First-principles data

With RPBE//rev-vdW-DF2, we obtain for *RuH(PF2)2(PF3)2 → *Ru(PF2)2(PF3)2 + *H over Ru(0001) (remark: a bond is so stretched that an adsorbate may be little more than its pieces) an activation barrier from the adsorbed reactant of 0.06 eV.